Be2Zr (P6/mmm): theory against experiment

Lattice constant a: calculated: r2SCAN 3.813 Å | measured: 3.82 Å (AlB2 type); 3.83 Å (C32)
Density: calculated: r²SCAN+rVV10 4.45 g/cm³; r2SCAN 4.43 g/cm³; PBE 4.44 g/cm³; PBEsol 4.54 g/cm³ | measured: 4.429 g/cm³ (X-ray density)
Lattice constant c: calculated: r2SCAN 3.252 Å | measured: 3.23 Å (C32); 3.24 Å (AlB2 type, X-ray diffraction)